Computed values

tetragonal ThFe2Ge2 (103) in I4/mmm by r²SCAN => surface energy 1.15 J/m²
tetragonal Mn3CuAl2Ge2 in P-4m2 by r²SCAN => bulk modulus 103 GPa